First-principles data

compound & space group & system & theory & remark & result \\
\hline
strontium interstitial in amorphous hydrogenated silicon, 10 at.% hydrogen & - & Fermi level at the middle of the band gap & r2SCAN meta-GGA & not checked against measurements; a learned potential made the glass; no lower charge was tried & ground-state charge state 0.00 e \\
otherwise H-terminated Si(111) & - & band of the wag of SiH2 bonded to Cl and Si (one mode per cell) at the reacting site after the step SiH2Cl2(g) → SiH2Cl* + Cl* (at two neighbouring top atoms (bare Si and bare Si)), 1.2 nm² per periodic cell & r2SCAN+rVV10 & the product may have lower forms & harmonic frequency 809 1/cm; harmonic band position after H → D exchange 610 1/cm \\
V_C near the interface of SiO2 on polar 4H-SiC surfaces (interface model 3) & - & 4H-SiC(0001)/SiO2, Si face, interface 1, 6.4 Å inside the SiC, site coordination 4 Si & HSE06 hybrid DFT & one site in one model; shallow levels aren't counted & q(EF = E_VBM), 4H-SiC 2 e; stable charge q for a Fermi energy at the 4H-SiC conduction-band edge -2 e \\
β-trisilicon tetranitride & P63/m & P_Si–Hf_Si complex, charge 0, spin 1/2, about C1 symmetry, nucleus: P with 4 N at 1.57 to 1.67 Å, part of the defect, 3.07 Å from the atom with the most spin & HSE06 hybrid DFT & this charge is never the stable one & spin density integrated over the atom's Voronoi cell 0.024 electrons; spin-up minus spin-down s occupation in the atom's PAW sphere 0.012 electrons; p contribution to the site's PAW-sphere spin magnetisation 0.016 electrons \\
interstitial H in amorphous In-Hf-Zn-O with an In:Hf:Zn atomic ratio of 3:1:2 & - & N = 145 atoms, sample 5 & r2SCAN meta-GGA & a learned potential made the glass; not checked against measurements & ⟨E⟩ over all O sites minus E of the most stable configuration found, charge state +1 0.82 eV; energy standard deviation across all O sites, charge +1 0.32 eV \\
bare HfO2(-111) (monoclinic) & - & reaction AlMe2Cl → AlMeCl* + Me* (dissociative adsorption), A_cell = 1.31 nm² & HSE06-D3(BJ)//r2SCAN+rVV10 & r2SCAN+rVV10 missed its lab check on barriers; a higher saddle may lie on the way; other bonds change too & barrier height ΔE‡ referenced to the adsorbed reactant state 0.74 eV; energy of the transition state with respect to the infinitely separated reactants -2.32 eV; backward energy barrier 0.16 eV \\
amorphous In-Ga-Zn-O (In:Ga:Zn = 2:3:1) & - & Ga atom (neighbours O at 1.84, 1.87, 1.88 and 1.88 Å; nearest metal Ga at 3.23 Å; 4.31 Å from the defect) at an O vacancy with one H 4.0 Å away (charge 0; as H on metal; the missing O was bonded to 2 In and 2 Ga; the metals nearest to the vacant site are In at 1.7 Å, Zn at 1.8 Å, Ga at 2.2 Å, Ga at 3.2 Å and Ga at 3.6 Å) & LAK on r2SCAN geometries & a learned potential made the glass; it may ionize in a larger cell; this form is never the stable one in HSE06 & s-like net spin within the atom's PAW radius 0.005 electrons; p spin population ρp inside the atom's PAW sphere 0.004 electrons; d contribution to the atomic spin moment inside the PAW sphere 0.001 electrons \\
the reaction CH3CHCH2* → CH2CHCH2* + H* on N/Ti-terminated TiN(100) & - & - & harmonic transition-state theory on r2SCAN+rVV10//rev-vdW-DF2 & the same calculation in rev-vdW-DF2 missed its lab check on barriers & log₁₀ of the forward rate constant kf (s⁻¹) at 200 °C 1.5; log₁₀ of the forward rate constant kf (s⁻¹) at 300 °C 3.3; log₁₀ of the forward rate constant kf (s⁻¹) at 400 °C 4.6; log₁₀(k_−1/s⁻¹), reverse step, per site with θ = 1 for each reacting adsorbate, T = 300 °C 4.6; base-10 logarithm of the reactive sticking coefficient at 300 °C -7.8 \\
planar-constrained hexagonal h-AlN with 16.7% of the cations replaced by Mg and 16.7% by Si & - & film constrained in plane to the (0001) net of the wurtzite phase, equibiaxial strain -1%, alloy modeled by one Al32Mg8Si8N48 SQS & DFT-LDA & not checked against measurements & a 3.069 Å; lattice parameter c 4.454 Å \\
a-GaZnO (Ga:Zn = 5:1) & - & H atom (of a hydroxyl; nearest O at 0.981 and 1.65 Å; its O has Ga at 1.85 Å (which has 4 O), Zn at 2.13 Å (5 O)) at interstitial H (charge -1; as a hydroxyl; nearest metals Ga at 2.3 Å, Ga at 2.5 Å, Ga at 2.6 Å, Zn at 2.7 Å and Ga at 2.9 Å) & LAK on r2SCAN geometries & such values missed their lab check, which had only other elements; a learned potential made the glass; metals trap two of the electrons & electric quadrupole coupling constant C_Q of the ²H nucleus 0.235 MHz; ηQ 0.09 \\
cubic diamond (carbon) & - & Be_C–Be_C complex, charge 0, spin 1, about C3v symmetry, nucleus: Be with 3 C at 1.77 Å and 1 Be at 1.86 Å, part of the defect, 1.77 Å from the atom with the most spin & DD-PBE0 on HSE06 geometries & - & isotropic hyperfine coupling constant for ⁹Be 6.70 MHz; axial component b of the beryllium-9 hyperfine tensor (A∥ = A_iso + 2b) 1.07 MHz; ⁹Be nuclear quadrupolar coupling constant CQ 0.45 MHz; spin density integrated over the atom's Voronoi cell 0.139 electrons \\
nickel monosilicide & Pnma & Cd diffusion via vacancies, Si sublattice, paired with V_Si, lattice parameters b < a < c & RPBE on r2SCAN geometries & the same calculation in r2SCAN missed its lab check; an upper bound & activation energy of diffusion at a fixed vacancy concentration 1.33 eV \\
ZrB2 & P6/mmm & O trapped at a vacancy of B, O next to 1 B, including the vacancy's formation, O taken from O2 gas, removed B referred to the pure element & RPBE on rescaled r2SCAN geometries & not checked against measurements & solution energy without ZPE correction 1.82 eV; heat of solution with the ZPE correction calculated in r2SCAN 1.86 eV \\
orthorhombic (Pca2_1) Hf0.5Zr0.5O2(001) ferroelectric capacitor with W(110) electrodes at zero bias & - & 8 cation planes thick, ordered alloy, bcc W strained to fit the film, abrupt single-domain model, polarization counted from cubic fluorite, with Mo in place of all the outermost cations and 1 O added for each outermost cation at its top interface & RPBE on r2SCAN+rVV10 geometries & not checked against measurements; sensitive to spin; such voltages were far off in lab checks, mostly with the wrong sign & built-in potential Vbi (n-type Schottky barrier at the top electrode minus that at the bottom, at D = 0) 0.36 V \\
gaseous GaMe(dmae) & - & name: (2-dimethylaminoethoxo)(methyl)gallium & binary-encounter-Bethe (BEB) theory on G0W0 levels//ωB97X-D3(BJ) & not checked against measurements & electron-impact ionization rate constant (Maxwellian EEDF, Te = 2 eV) 1.1e-15 m³/s; electron-impact ionization rate constant (Maxwellian EEDF, Te = 3 eV) 6.2e-15 m³/s; electron-impact ionization rate constant (Maxwellian EEDF, Te = 5 eV) 3.3e-14 m³/s; electron-impact ionization rate constant (Maxwellian EEDF, Te = 10 eV) 1.6e-13 m³/s \\
acidic Si–N hydrolysis (cluster: SiF3-NHCH3, model for: SiCN, etchant: aq. H3O⁺) & - & 1 M etchant, 3 more waters treated explicitly, associative channel & ωB97M-V/SMD//B3LYP-D4 & this method missed its lab check; probably too high, as the hydronium must stay beside the bond & Eel(reactant complex) − Eel(separated reactants) -22.6 kJ mol⁻¹; Eel(TS1, Si-O formation) − Eel(separated reactants) -18.4 kJ mol⁻¹; electronic energy of INT1 (adduct) relative to the isolated reactants -93.7 kJ mol⁻¹; electronic energy of TS2 (H transfer) relative to the separated reactants -89.1 kJ mol⁻¹; ΔE_elec of INT2 (adduct) vs. separated reactants -114.2 kJ mol⁻¹; electronic energy of the third transition state (Si–N bond breaking with hydrogen transfer) with respect to the isolated reactants -45.1 kJ mol⁻¹ \\